First-principles data

Calculations on the zirconium adatom on the mixed silicon–zirconium termination of CrB-type ZrSi(111) (ideal cut, lowest-energy termination) with PBEsol + transition-state theory with r2SCAN vibrations (remark: the same calculation in r2SCAN missed its lab check on pure metals' adatoms; uses lower magnetic states in which it wasn't relaxed; the path runs obliquely to this direction) yield a log10 of the defect's own diffusion coefficient in cm²/s at 300 °C (across [1-10]) of -9.2, a log10 of the surface mass-transport diffusivity δD in cm³/s at 100 °C (across [1-10], stoichiometric crystal) of -57.1, a log10 of the surface mass-transport diffusivity δD in cm³/s at 300 °C (across [1-10], stoichiometric crystal) of -40.2 and a log10 of the surface mass-transport diffusivity δD in cm³/s at 400 °C (across [1-10], stoichiometric crystal) of -35.5. With PBEsol on rescaled r2SCAN geometries, we obtain for a self-supporting film (orientation (111), thickness 0.67 nm) of Ir in Fm-3m (3 atomic layers, with 7.8 O atoms/nm² adsorbed in an ordered layer on the top face) (remark: this method missed its lab check on elements' work functions) a work function (mean of the top and bottom faces) of 5.84 eV. With r2SCAN meta-GGA, we obtain for the C–vacancy complex (C_O–Va_O) in m-HfO2 (charge -2, on the O site with 4 Hf at 2.14 to 2.25 Å, atom: O with 3 Hf at 1.99 to 2.16 Å, 2.6 Å from the defect) a Bader charge of O (ground state) of -1.29 e and a change in the Bader charge of O (from the perfect crystal) of 0.00 e. Calculations on Sn-substituted HfO2 (monoclinic, P21/c) with a Sn cation fraction of 25% (stress-free, one quasi-random Hf24Sn8O64 cell) with r2SCAN+rVV10 yield a mean static permittivity (at fixed strain) of 18.3, a lowest principal static permittivity (at fixed strain) of 14.1, a middle principal static permittivity (at fixed strain) of 18.2 and a highest principal static permittivity (at fixed strain) of 22.7. With ωB97M-V//ωB97X-D3(BJ), we obtain for the gas-phase ligand-exchange reaction ScBr3 + Al(CH3)2Cl → ScBr2Cl + Al(CH3)2Br (remark: not checked against measurements) a reaction enthalpy at 298 K of 1.1 kJ/mol, a Gibbs energy of reaction at 100 °C and 1 bar of -2.8 kJ/mol, a Gibbs energy of reaction at 200 °C and 1 bar of -3.9 kJ/mol, a Gibbs energy of reaction at 300 °C and 1 bar of -5.1 kJ/mol and a Gibbs energy of reaction at 400 °C and 1 bar of -6.3 kJ/mol. Calculations on a Ga atom (bonded to 4 O at 1.79 to 1.89 Å) (the higher in coupling of 2 such) in amorphous Ga-Zn oxide (Ga:Zn = 5:1) (defect-free, quenched sample 2) with r2SCAN meta-GGA (remark: such values missed their lab check; a learned potential made the glass) yield a quadrupole coupling C_Q of ⁷¹Ga of 19.6 MHz and a field-gradient asymmetry η of 0.85. With scalar-relativistic Hartree-Fock, we obtain for the Kr–Zr pair (neutral atoms, isolated) (lowest electronic state found, relative to the separate atoms) (remark: not checked against measurements) an interaction energy (0.7 Å apart) of 713.6 eV, an interaction energy (0.8 Å apart) of 452.4 eV, an interaction energy (0.9 Å apart) of 299.1 eV, an interaction energy (1 Å apart) of 201.9 eV, an interaction energy (1.1 Å apart) of 138.8 eV and an interaction energy (1.2 Å apart) of 95.56 eV. With r2SCAN+rVV10, we obtain for the reaction Sr-O + H2O → Sr-OH + H-O of one molecule with one Sr-O bond in SrTiO3 in non-crystalline form (at one 2.63 Å bond picked for a low transition state, with the attacked Sr bonded to 7 O, and the leaving O to 1 Ti and 3 Sr at angles of 90°, 118° and 145° to the bond, in the product) (remark: a learned potential made the glass; other bonds change too; the attacked bond doesn't fully break) a Bader charge of the attacked Sr of 1.62 e, a Bader charge of the leaving O of -1.36 e, a Bader charge of the molecule's O of -1.37 e and a Bader charge of the transferred H of 0.61 e. With ωB97M-V/SMD//B3LYP-D4 with 12 explicit outer waters, we obtain for the aqueous equilibrium [TaO(OH)3(H2O)2] + HSO3⁻ + H⁺ ⇌ [Ta(SO3)(OH)3(H2O)] + 2 H2O (ligand, in any protonation state: sulfite) (remark: not checked against measurements, and ωB97M-V/SMD's mean absolute error on binding constants is 1.8 log units) a log10 of the equilibrium constant at 25 °C of 5.7 and a standard Gibbs energy of reaction at 25 °C of -32.5 kJ/mol. Calculations on CH2CHCH2/CoSi(100), Co/Si-terminated surface (1.17 nm² cell) with optB88-vdW//rev-vdW-DF2 (remark: not checked against measurements) yield a mean formation energy per adsorbate (6.8 per nm², against CH4(g) and H2(g)) of 3.01 eV. Calculations on *CH3NH2 → *CH3 + *NH2 on the Si-terminated (10-12) facet of NbSi2 with RPBE//rev-vdW-DF2 (remark: the surface itself rearranges) yield an activation barrier from the adsorbed reactant of 1.55 eV. Calculations on the aqueous cleavage of the Si-N bond of Si(NH2)3-NHCH3 (a cluster model of SiCN) by HF (3 further explicit waters, etchant at 1 mol/L, associative path) with r2SCAN-D4/SMD//B3LYP-D4 (remark: this method missed its lab check; ωB97M-V's Si-N barriers are far below those from measured etch rates) yield a Gibbs energy barrier at 25 °C (largest rise from the reactants or any minimum reached first) of 24.8 kJ/mol and a log10 of the Eyring rate per bond in s⁻¹ (25 °C, 1 mol/L of etchant) of 8.4. With r2SCAN meta-GGA, we obtain for a Zn atom (bonded to 4 O; 3.91 Å from the defect) at interstitial H (charge -1; as a hydroxyl; nearest metals Zn at 2.4 Å, Zn at 2.4 Å, Zn at 2.5 Å, Ga at 2.8 Å and In at 3.0 Å) in amorphous In-Ga-Zn-O (In:Ga:Zn = 1:1:2) (remark: not checked against measurements; a learned potential made the glass; it may ionize in a larger cell; metals trap two of the electrons, and in HSE06 such forms are almost never as stable as charge +1; without the cell's charged background, about 0.2 eV higher per unit of positive charge; with the core hole its sign may differ) an initial-state Zn 1s binding-energy shift (relative to its element's mean in the defect-free film) of -0.10 eV and an initial-state Zn 1s binding-energy shift (relative to the same atom without the defect) of 0.06 eV. With RPBE//rev-vdW-DF2, we obtain for MoCl3 on Si-terminated Mo5Si3(110) (remark: the same calculation in rev-vdW-DF2 missed its lab check) an adsorption energy (negative if bound) of -3.22 eV and a formation energy (against Mo(s), HCl(g) and H2(g)) of -2.65 eV. Calculations on a Ga atom (bonded to 4 O; 3.33 Å from the defect) at an O vacancy holding one H (charge -1; as H on metal; the missing O was bonded to 1 In, 1 Ga and 1 Zn; nearest metals In at 2.0 Å, Zn at 2.1 Å, Ga at 2.6 Å, Ga at 3.2 Å and Zn at 3.5 Å) in amorphous In-Ga-Zn-O (In:Ga:Zn = 1:2:1) with LAK on r2SCAN geometries (remark: such values missed their lab check; a learned potential made the glass; metals trap two of the electrons, and in HSE06 such forms are almost never as stable as charge +1; includes a lasting rearrangement of the glass) yield a quadrupole coupling C_Q of ⁷¹Ga of 9.7 MHz. Calculations on the Te–Ta pair (neutral atoms, isolated) (lowest electronic state found, classical scattering by the repulsive part of the potential, Ta striking Te at rest, by laboratory energy) with scalar-relativistic r2SCAN (remark: not checked against measurements) yield a nuclear stopping cross section (at 242 eV) of 672 eV Å², a nuclear stopping cross section (at 725 eV) of 1290 eV Å², a nuclear stopping cross section (at 2418 eV) of 2450 eV Å² and a nuclear stopping cross section (at 7254 eV) of 4140 eV Å². Calculations on the gas-phase reaction e + SiCl3(SH) → SH⁺ + SiCl3 + 2e with r2SCAN-D4//ωB97X-D3(BJ) (remark: not checked against measurements) yield a thermochemical threshold energy at 0 K of 13.99 eV. Calculations on V_O near the a-Al2O3/a-In3GaZn2O8 interface (0.4 Å into the amorphous Al2O3 from interface 2) with HISS (remark: one site in one model; shallow levels aren't counted; a nearby site is lower; a lower state of another sort isn't counted; includes a wider rearrangement of the stack; a lower structure may be missing) yield a stable charge across the gap of amorphous In3GaZn2O8 of 2 e. Calculations on a neutral In atom on Al's site in H-covered AlN(0001)-2×2 with N adatoms (1.00 nm² cell) with r2SCAN+rVV10 (remark: its k-points omit Γ, so the gap may be too wide) yield a highest occupied level of the slab (with In in the third atomic layer, relative to vacuum) of -6.32 eV, a lowest unoccupied level of the slab (with In in the third atomic layer, relative to vacuum) of -2.23 eV, a highest occupied level of the slab (with In in the fifth atomic layer, relative to vacuum) of -6.33 eV and a lowest unoccupied level of the slab (with In in the fifth atomic layer, relative to vacuum) of -2.02 eV. Calculations on InAs:C (F-43m, N_C = 5.6×10²⁰ cm⁻³, 3.12% of As sites) (periodic array of neutral dopants, at the undoped r2SCAN+rVV10 lattice, no spin-orbit coupling) with r2SCAN meta-GGA (remark: not checked against measurements) yield a number of free holes per dopant of 1. Calculations on the Mo/TaN/Mo sandwich with bcc (110) leads and ~20 Å of melt-quenched TaN (the lowest in energy of 3 small samples, listed from the bottom up, close-packed rows parallel) with LAK + Landauer transport (remark: the same calculation in r2SCAN missed its lab check on sharp joins of pure metals; a learned potential made the glass) yield a specific resistance of 9.06 fΩ m², a mean electron reflection probability of 91.0 % and a Landauer conductance per area of 0.1004 ×10¹⁵ S/m². With ωB97M-V/SMD//B3LYP-D4 with no outer waters, we obtain for the aqueous conversion of [Zr(C3H4O3)(OH)2(H2O)3] (distorted pentagonal bipyramidal, singlet, ligand bound by 1 alcohol O and 1 carboxyl O) to [Zr(C3H4O3)(OH)2(H2O)2] (octahedral, singlet, ligand bound by 1 alcohol O and 1 carboxyl O) (balanced by liquid water; ligand, in any protonation state: L-lactate) (remark: not checked against measurements) a standard Gibbs energy change at 25 °C of -9.7 kJ/mol. With r2SCAN+rVV10, we obtain for atomic Cl adsorbed on α-cristobalite SiO2(101) with 4.9 Si-H per nm² (coverage 0.61 per nm²) (remark: at best metastable, as a reacted form is lower in r2SCAN+rVV10) a shortest bond from adsorbate Cl to surface H of 1.50 Å. With optB88-vdW//rev-vdW-DF2, we obtain for HCOOH* dissociation into HCO* and OH* on Mo(321) (remark: the same calculation in rev-vdW-DF2 missed its lab check) an activation barrier from the adsorbed reactant of 0.22 eV and an energy of the transition state relative to the gas-phase reactant of -1.54 eV. With r2SCAN meta-GGA, we obtain for an O atom (bonded to 2 Ga and 1 Zn at 1.84 to 1.97 Å) in amorphous In-Ga-Zn-O (In:Ga:Zn = 2:2:1) (defect-free, quenched sample 2) (remark: such values missed their lab check; a learned potential made the glass) a quadrupole coupling C_Q of ¹⁷O of 5.50 MHz and a field-gradient asymmetry η of 0.51. With harmonic transition-state theory on rev-vdW-DF2, we obtain for the reaction RhCl(PF3)2* + AlI3* → Rh(PF3)2* + AlClI3* on the Al/Rh-terminated RhAl(110) surface (remark: this method missed its lab check on barriers; only an estimate, as no saddle converged; further bonds break past the saddle) a log10 of the forward rate constant in s⁻¹ (200 °C, per site at unit coverages) of 8.9, a log10 of the forward rate constant in s⁻¹ (300 °C, per site at unit coverages) of 9.5, a log10 of the forward rate constant in s⁻¹ (400 °C, per site at unit coverages) of 9.9 and a log10 of the backward rate constant in s⁻¹ (300 °C, per site at unit coverages) of 5.9. Calculations on the gas-phase reaction Zr(NMe2)3(OEt) → Zr(NMe2)2(OEt) + NMe2 with PBE0-D3(BJ) yield a Zr-N distance to the leaving ligand in the reactant of 2.048 Å, a total Wiberg-Mayer bond order to the leaving ligand of 0.95, a relaxed force constant of the bond that breaks of 280 N/m, a Bader charge on the leaving ligand in the reactant of -0.59 e and an electronic dissociation energy to unrelaxed fragments of 387 kJ/mol. Calculations on a self-supporting film (orientation (0001), thickness 1.75 nm) of MoP in P-6m2 (11 atomic layers, both faces Mo-terminated, with 5.5 O atoms/nm² adsorbed in an ordered layer on the top face, 300 K, current along [11-20], by projection on atomic spheres) with r2SCAN meta-GGA yield a share of the ballistic conductance (on the adsorbed O) of 0.7 %, a share of the ballistic conductance (layer 1 from the top, Mo) of 15.9 %, a share of the ballistic conductance (layer 2 from the top, P) of 0.4 %, a share of the ballistic conductance (layer 3 from the top, Mo) of 16.0 %, a share of the ballistic conductance (layer 4 from the top, P) of 0.7 % and a share of the ballistic conductance (layer 5 from the top, Mo) of 13.2 %. With rev-vdW-DF2, we obtain for a same-plane pair of adjacent oxygen vacancies in an isolated SnO monolayer (remark: such values missed their lab check) a transition level above valence band (-1/-2) of 2.85 eV, a transition level below conduction band (-1/-2) of 0.20 eV and a transition level relative to the vacuum level (-1/-2) of -2.73 eV. Calculations on a Zn atom (bonded to 4 O; 2.75 Å from the defect) at interstitial H (charge +1; as a hydroxyl; nearest metals Ga at 2.5 Å, Zn at 2.7 Å, Zn at 2.7 Å, In at 2.8 Å and Zn at 2.8 Å) in a-InGaZnO4 (cooling rate 3 K/ps) with r2SCAN meta-GGA (remark: not checked against measurements; a learned potential made the glass; without the cell's charged background, about 0.2 eV higher per unit of positive charge; with the core hole its sign may differ) yield an initial-state Zn 1s binding-energy shift (relative to its element's mean in the defect-free film) of 0.18 eV and an initial-state Zn 1s binding-energy shift (relative to the same atom without the defect) of 0.08 eV. Calculations on La-doped, O-deficient anatase TiO2 (2 La_Ti + 1 V_O in 24 f.u.) (lowest arrangement found, stress-free, space group Pmm2, the ideal anatase cell's axes a ≤ b, single domain at 0 K and fixed strain) with r2SCAN+rVV10 with PBEsol's Born charges and ε∞ (remark: this method missed its lab check; the anatase cell is partly reconstructed; the cell is polar, so this may be a frozen ferroelectric's response; its symmetry isn't settled) yield a permittivity between fields of ±1 MV/cm (along a) of 62.2, a polarization induced by 1 MV/cm (along a) of 5.42 μC/cm² and an energy density stored at 1 MV/cm (along a) of 2.70 J/cm³. Calculations on near-interface trivalent germanium (two Ge back bonds, one O back bond), Al2O3 on Ge(001) (0.9 Å into the Ge from interface 1, the upper (001) face of Ge against Al2O3, total charge +1, reaction: Ge-H + H on an anion → bare Ge + H2) with HISS (remark: one path at one site in one model; the bonds that change differ from those named; not checked against measurements) yield a forward barrier of 2.09 eV.